We ran r2SCAN+rVV10 on the 119Sn Mössbauer spectrum of K4SnTe2Se2 (Pnma) and found that its isomer shift (IS) at the Sn site relative to CaSnO3 or SnO2 is 1.57 mm/s, its ΔE_Q(Sn) is 0.61 mm/s, its zz component of the Sn electric-field-gradient tensor in its principal axis system is -6.93 ×10²¹ V/m² and its EFG asymmetry (Sn) is 0.59.
We ran r2SCAN on the 119Sn Mössbauer effect in Ir4Zn2InSn intermetallic (No. 123) and found that its isomer shift (IS) at the Sn site relative to CaSnO3 or SnO2 is 0.99 mm/s, its ΔE_Q(Sn) is -0.02 mm/s, its zz component of the Sn electric-field-gradient tensor in its principal axis system is 0.26 ×10²¹ V/m² and its EFG asymmetry (Sn) is 0.00.
When the 119Sn Mössbauer effect in ScNiRhSn intermetallic (No. 216) is calculated with r2SCAN, the isomer shift (IS) at the Sn site relative to CaSnO3 or SnO2 is 1.29 mm/s, the ΔE_Q(Sn) is 0.00 mm/s, the zz component of the Sn electric-field-gradient tensor in its principal axis system is -0.017 ×10²¹ V/m² and the EFG asymmetry (Sn) is 0.00.
When the 119Sn Mössbauer effect in cesium tin fluoride (Cs2SnF6) (No. 164) is calculated with r2SCAN, the isomer shift (IS) at the Sn site relative to CaSnO3 or SnO2 is -0.24 mm/s, the ΔE_Q(Sn) is -0.24 mm/s, the zz component of the Sn electric-field-gradient tensor in its principal axis system is 2.94 ×10²¹ V/m² and the EFG asymmetry (Sn) is 0.00.
We ran r2SCAN on the 119Sn Mössbauer effect in CoGaSn intermetallic (No. 216) and found that its isomer shift (IS) at the Sn site relative to CaSnO3 or SnO2 is 1.65 mm/s and its ΔE_Q(Sn) is 0.00 mm/s.
We ran r2SCAN on the 119Sn Mössbauer spectrum of Co2FeSnO6 (R3) and found that its isomer shift (IS) at the Sn site relative to CaSnO3 or SnO2 is 0.34 mm/s, its ΔE_Q(Sn) is -0.36 mm/s, its zz component of the Sn electric-field-gradient tensor in its principal axis system is 4.39 ×10²¹ V/m² and its EFG asymmetry (Sn) is 0.00.
We ran r2SCAN on the 119Sn Mössbauer effect in TaV2Sn intermetallic (No. 123) and found that its isomer shift (IS) at the Sn site relative to CaSnO3 or SnO2 is 1.60 mm/s, its ΔE_Q(Sn) is 0.85 mm/s, its zz component of the Sn electric-field-gradient tensor in its principal axis system is -10.3 ×10²¹ V/m² and its EFG asymmetry (Sn) is 0.00.
We ran r2SCAN on the 119Sn Mössbauer spectrum of Mg2Au4ZnSn (R-3m) and found that its isomer shift (IS) at the Sn site relative to CaSnO3 or SnO2 is 2.15 mm/s, its ΔE_Q(Sn) is -0.43 mm/s, its zz component of the Sn electric-field-gradient tensor in its principal axis system is 5.20 ×10²¹ V/m² and its EFG asymmetry (Sn) is 0.00.
When the 119Sn Mössbauer effect in nickel tin arsenide (Ni4SnAs3) (No. 44) is calculated with r2SCAN, the isomer shift (IS) at the Sn site relative to CaSnO3 or SnO2 is 1.96 mm/s, the ΔE_Q(Sn) is -0.66 mm/s, the zz component of the Sn electric-field-gradient tensor in its principal axis system is 7.07 ×10²¹ V/m² and the EFG asymmetry (Sn) is 0.89.
We ran r2SCAN on the 119Sn Mössbauer effect in BaIrZn2Sn intermetallic (No. 123) and found that its isomer shift (IS) at the Sn site relative to CaSnO3 or SnO2 is 2.03 mm/s, its ΔE_Q(Sn) is 2.62 mm/s, its zz component of the Sn electric-field-gradient tensor in its principal axis system is -31.7 ×10²¹ V/m² and its EFG asymmetry (Sn) is 0.00.
When the 119Sn Mössbauer effect in lithium manganese tin sulfide (LiMnSnS4) (No. 74) is calculated with r2SCAN, the isomer shift (IS) at the Sn site relative to CaSnO3 or SnO2 is 1.09 mm/s, the ΔE_Q(Sn) is -0.61 mm/s, the zz component of the Sn electric-field-gradient tensor in its principal axis system is 7.29 ×10²¹ V/m² and the EFG asymmetry (Sn) is 0.26.
We ran r2SCAN on the 119Sn Mössbauer effect in potassium sodium tin fluoride (KNaSnF6) (No. 149) and found that its isomer shift (IS) at the Sn site relative to CaSnO3 or SnO2 is -0.26 mm/s, its ΔE_Q(Sn) is -0.19 mm/s, its zz component of the Sn electric-field-gradient tensor in its principal axis system is 2.33 ×10²¹ V/m² and its EFG asymmetry (Sn) is 0.00.
We ran r2SCAN+rVV10 on the 119Sn Mössbauer effect in yttrium tin selenide (Y5SnSe5) (No. 12) and found that its isomer shift (IS) at the Sn site relative to CaSnO3 or SnO2 is 1.91 mm/s, its ΔE_Q(Sn) is -0.18 mm/s, its zz component of the Sn electric-field-gradient tensor in its principal axis system is 1.99 ×10²¹ V/m² and its EFG asymmetry (Sn) is 0.71.
We ran r2SCAN+rVV10 on the 119Sn Mössbauer effect in erniggliite (SnTl2As2S6) and found that its isomer shift (IS) at the Sn site relative to CaSnO3 or SnO2 is 1.27 mm/s, its ΔE_Q(Sn) is 0.09 mm/s, its zz component of the Sn electric-field-gradient tensor in its principal axis system is -1.13 ×10²¹ V/m² and its EFG asymmetry (Sn) is 0.00.
We ran r2SCAN+rVV10 on the 119Sn Mössbauer spectrum of Bi4SnSe7 (P-3m1) and found that its isomer shift (IS) at the Sn site relative to CaSnO3 or SnO2 is 3.74 mm/s, its ΔE_Q(Sn) is 0.01 mm/s, its zz component of the Sn electric-field-gradient tensor in its principal axis system is -0.086 ×10²¹ V/m² and its EFG asymmetry (Sn) is 0.00.
When the 119Sn Mössbauer spectrum of SrAg2Sn2 (C2/m) is calculated with r2SCAN, the isomer shift (IS) at the Sn site relative to CaSnO3 or SnO2 is 1.95 mm/s, the ΔE_Q(Sn) is -0.62 mm/s, the zz component of the Sn electric-field-gradient tensor in its principal axis system is 7.44 ×10²¹ V/m² and the EFG asymmetry (Sn) is 0.02.